titanous fluoride [C2/c] by r2SCAN+U+rVV10 → volume magnetization μ0M 0.23 T, ferromagnetic stabilization energy relative to the lowest competing magnetic order 3 meV per magnetic atom